Task: estimate the r2SCAN+rVV10 result for PtGa2I6Cl2 (C2/m).
Answer: nearest neighbours (Ga–Cl) 2.15 Å, nearest neighbours (Ga–I) 2.51 Å and nearest neighbours (Pt–I) 2.62 Å

Task: estimate the r²SCAN result for Gd6H2C3O (C2/m).
Answer: nearest neighbours (Gd–C) 2.45 Å, nearest neighbours (Gd–O) 2.53 Å and nearest neighbours (Gd–H) 2.55 Å

Q: What does r2SCAN+rVV10 give for RbLaP2S6 (P2_1/c)?
A: The nearest neighbours (P–S) is 2.00 Å, the nearest neighbours (La–S) is 3.00 Å and the nearest neighbours (Rb–S) is 3.30 Å.

Task: estimate the r²SCAN result for Sr2Zn2In (Cmmm).
Answer: nearest neighbours (Zn–Zn) 2.59 Å, nearest neighbours (Zn–In) 3.09 Å and nearest neighbours (Sr–Zn) 3.29 Å

Q: What does r²SCAN give for the Co-Ni-Ir compound Co4Ni2Ir3 (C2/m)?
A: The nearest neighbours (Co–Co) is 2.43 Å and the nearest neighbours (Ni–Ir) is 2.50 Å.

Q: What does r²SCAN give for the cadmium neptunium titanium oxide CdNpTiO6 (P-31c)?
A: The nearest neighbours (Ti–O) is 1.97 Å, the nearest neighbours (Np–O) is 2.06 Å and the nearest neighbours (Cd–O) is 2.34 Å.

Q: What does r²SCAN give for the actinium magnesium silver phosphide AcMgAgP2 (P3m1)?
A: The nearest neighbours (Mg–P) is 2.57 Å, the nearest neighbours (Ag–P) is 2.64 Å and the nearest neighbours (Ac–P) is 3.04 Å.

Q: What does r2SCAN+rVV10 give for the rubidium potassium molybdenum sulfide RbK2MoS4 (C2)?
A: The nearest neighbours (Mo–S) is 2.23 Å, the nearest neighbours (K–S) is 3.09 Å and the nearest neighbours (Rb–S) is 3.23 Å.

Task: estimate the r²SCAN result for the Mg-Cu-Al compound MgCuAl (Cmcm).
Answer: nearest neighbours (Cu–Al) 2.49 Å and nearest neighbours (Mg–Cu) 2.69 Å

Task: estimate the r²SCAN result for the radium zinc americium oxide RaZnAm2O5 (I4/mcm).
Answer: nearest neighbours (Zn–O) 1.96 Å, nearest neighbours (Am–O) 2.30 Å and nearest neighbours (Ra–O) 2.93 Å

Q: What does r²SCAN give for the V-Mo-Fe compound V3MoFe2 (Cmmm)?
A: The nearest neighbours (V–Fe) is 2.55 Å and the nearest neighbours (V–Mo) is 2.57 Å.

Q: What does r²SCAN give for Sr3Zn2Sn4 (C2/m)?
A: The nearest neighbours (Zn–Sn) is 2.60 Å, the nearest neighbours (Sr–Sn) is 3.39 Å and the nearest neighbours (Sr–Zn) is 3.41 Å.